First-principles data

CaYAg₃ [Cmcm] | r2SCAN meta-GGA | hyperbolic window width 0.00 eV | average imaginary part of the interband relative permittivity (800–2500 nm) 38
La₃Mg₇Zn₄ [C2/m] | r2SCAN meta-GGA | elastic constant C46 -1.0 GPa
Dy₃CuGeS₇ [P6₃] | r2SCAN meta-GGA | K0 68 GPa
ScCu₂Zn₁₀ [Fmmm] | r2SCAN meta-GGA | real part of the dielectric function at 633 nm -4.7 | Im(ε) at 633 nm 18
Zr4PdZn [I422] | r2SCAN meta-GGA | Zr 4d contribution to N(EF) in states per eV per Zr atom 1.13 | Pd 4d contribution to N(EF) in states per eV per Pd atom 0.15 | Zn 3d contribution to N(EF) in states per eV per Zn atom 0.024
TbHoZn2As2O2 [P4mm] | r²SCAN shifted to the HSE06 gap | ordinary index no at 589 nm (E ⊥ c) 3.50 | index of refraction along c at a wavelength of 589 nm 3.17
Ni2SbSe2 [P63/mmc] | r²SCAN+rVV10 | density of states at the Fermi energy including spin-orbit interaction 0.38 per eV per atom
Sc₂Mo [P4/nmm] | r2SCAN meta-GGA | perceptual lightness L* 76 | colour parameter a* -1 | CIE b* 2 | chroma (C*ab) 2
FrCoFeF6 [Imma] | r²SCAN+U | Vzz at the Fr nucleus 0.91 ×10²¹ V/m² | electric field gradient asymmetry η at the francium nucleus 0.22 | Vzz at the Co nucleus -9.99 ×10²¹ V/m² | electric field gradient asymmetry η at the cobalt nucleus 0.04 | Co quadrupolar coupling magnitude 101 MHz | highest Co NQR frequency 21.7 MHz
CoPO₄ (cobalt(III) phosphate) [P2₁] | r²SCAN+U | m*h,b 3.8 m_e | hole effective mass along a direction 2° from [101] 7.9 m_e | hole effective mass along a direction 2° from [101̄] 42 m_e
Mn₂FeIr [I4̄m2] | r2SCAN meta-GGA | modulus of elasticity in shear 83.0 GPa | modulus of elasticity 212 GPa | negative ratio of transverse to axial strain 0.28 | ρ 11 g cm⁻³ | bulk modulus of elasticity 157 GPa | universal elastic anisotropy index 1.5
Ba₂RhN₂ [I4/mmm] | r2SCAN meta-GGA | theoretical Eg 0.00 eV
Y4O4Te3 [Amm2] | r2SCAN meta-GGA | mean Y Bader volume 14.0 Å^3 | mean O Bader volume 14.8 Å^3 | mean Te Bader volume 36.1 Å^3
Ba2AuPaTe5 [Cmc21] | r²SCAN+rVV10 | formation energy per atom -1.33 eV/atom
Na₂(BF₄)F [I4₁/amd] | r2SCAN meta-GGA | electron effective mass m* 0.65 m_e
SrCa₂Pd₆PtB₂ [R3̄m] | r2SCAN meta-GGA | Vzz at the Sr nucleus 10.4 ×10²¹ V/m² | electric field gradient asymmetry η at the strontium nucleus 0.00 | Sr quadrupolar coupling magnitude 76.8 MHz | highest Sr NQR frequency 12.8 MHz | Vzz at the Ca nucleus -0.29 ×10²¹ V/m² | electric field gradient asymmetry η at the calcium nucleus 0.00